Within ωB97M-V/C-PCM//B3LYP-D4 with no outer waters, the formation of [V(C2H5NO2)(OH)(H2O)4]²⁺ from [V(H2O)6]³⁺ and C2H4NO2⁻ in aqueous solution with release of H2O (ligand, in any protonation state: glycinate) (remark: the same calculation in ωB97M-V/SMD missed its lab check) is found to have a log10 K_assoc at T = 25 °C of 35.1.